First-principles data

With PBEsol, we obtain for ordered Hf0.5Ti0.5O2 (space group C2/m) a volume of 13 Å^3/atom.